Simulation summary

Task: estimate the MACE-MPA-0 (machine-learned potential) result for PdMoNb₆ (I4/mmm, No. 139) (-1% (110) biaxial strain).
Answer: volume per atom 17.3 Å³ per atom

Q: What does r²SCAN give for La4PtO8 (Cmmm) (at 1.5 GPa)?
A: The volume per atom is 14.3 Å³ per atom.

Task: estimate the HSE06 result for LiCu3 (Pm-3m).
Answer: volume per atom 12.2 Å³ per atom

Q: What does PBEsol give for BiAgCuF₈ (Cm, No. 8) (uniaxial [100] strain of -0.75%)?
A: The volume per atom is 15.0 Å³ per atom.

Q: What does r2SCAN+D3(BJ) give for Ge₃Cl₈ (F4̄3c, No. 219) (at 6 gigapascals)?
A: The volume per atom is 23.0 Å³ per atom.

Task: estimate the HSE06+D3 result for AuAgB₂O₄ (C2, No. 5).
Answer: volume per atom 12.9 Å³ per atom

Q: What does r²SCAN give for Sc2MnRh3 (P-3m1)?
A: The volume per atom is 15.7 Å³ per atom.

Task: estimate the r2SCAN+rVV10 result for CuRu₈ (I4/mmm, No. 139).
Answer: volume per atom 13.3 Å³ per atom

Task: estimate the PBEsol result for GaCd₃In₄Zr₈ (I4/mmm, No. 139) (uniaxial [001] strain of -1%).
Answer: volume per atom 20.6 Å³ per atom

Task: estimate the EAM (force field) result for PdNiAu6 (I4/mmm) (-1% biaxial strain in the (001) plane).
Answer: volume per atom 16.0 Å³ per atom

Task: estimate the Stillinger-Weber (force field) result for Cd6S3SeTe2 (Cm).
Answer: volume per atom 28.1 Å³ per atom

Q: What does WC give for AlCr₂ (I4/mcm, No. 140)?
A: The volume per atom is 12.9 Å³ per atom.

Q: What does PBEsol give for LaRhAl4Si2 (P4/mmm)?
A: The volume per atom is 17.9 Å³ per atom.

Q: What does r²SCAN give for Sr5PbS6 (P-31m)?
A: The volume per atom is 27.8 Å³ per atom.

Task: estimate the r²SCAN result for InPt₂U (I4/mmm, No. 139).
Answer: volume per atom 20.0 Å³ per atom

Q: What does r²SCAN give for SnHgAg₂S₂Se₂ (Cm, No. 8)?
A: The volume per atom is 26.4 Å³ per atom.